- PtAuNiGa (P4/nmm): DFT-HSE06 theoretical band gap Eg 0.00 eV
- FePt6Ni (P4/mmm), ε_biax = +1% in the (001) plane: DFT-PBEsol (remark: doubtful) near-EF spin polarization -24.31 %